SevenNet-0 (machine-learned potential) gives Ru2CoNiSi4 in Cmmm a bulk modulus of 179 GPa.
PBEsol predicts that NdGaO3 in Pm-3m has a reflectance (589 nm) of 17.43 %, a refractive index at 589 nm of 2.352, an extinction coefficient κ (λ = 589 nm) of 0.398, a refractive index at 193 nm of 2.795 and an extinction coefficient κ (λ = 193 nm) of 1.004.
MACE-MPA-0 (machine-learned potential) gives Fe6CoRh in P-4m2 an atomic volume of 12.1 Å3/atom.
PBEsol predicts that Mg₃Y₃PtCuAl in #174 has an E_form of -0.49 eV atom⁻¹.
PBEsol gives NiZrGeAs in #129 an electronic DOS in a window of about ±0.2 eV centered on the Fermi energy of 0.765 states/eV per atom, a spin polarization near E_F of -15.91 % and a maximum site-projected spin moment of 0.117 μB.
mBEEF predicts that TaPd2Cu in P4/mmm has an electronic DOS in a window of about ±0.2 eV centered on the Fermi energy of 0.528 states/eV per atom and a Fermi velocity averaged over the Fermi surface of 4.969 10⁵ m/s.
r2SCAN+rVV10 predicts that Sn₄SeS₃ in #8 (Cm atomic arrangement with 50% mixed pairs) has a unit-cell parameter a of 8.656 angstrom, a b of 8.096 angstrom, a length of lattice vector c of 6.197 angstrom, a ρ_calc of 5.399 g/cm^3 and a mean NN distance of 2.651 angstrom.
MS2 gives YbPd3B2 in P6/mmm (remark: 4f levels left out) a calculated electronic band gap of 0.00 eV.
PBEsol predicts that CsAgSe in #63 has an E_form of -0.67 eV atom⁻¹.
r2SCAN predicts that manganese hexafluorotitanate (MnTiF₆) in #225 (-1.5% (111) biaxial strain) has a calculated electronic band gap of 1.40 eV.
HSE06 predicts that Ti₃Pt₄Bi₄ in #121 has a calculated electronic band gap of 0.83 eV.
LDA gives C10H8Br2F2Sb2Ni in P-1 (on the lattice of C10H8Br2F2Sb2Pt) an electronic DOS in a window of about ±0.4 eV centered on the Fermi energy of 0.216 states/eV per atom and a maximum site-projected spin moment of 0.002 μB.